DFT results

N4 Sn1 Ti1 Zn2 (Pmn2_1) was studied in DFT (r2SCAN), where its net magnetic moment equals 0.00 μB/atom.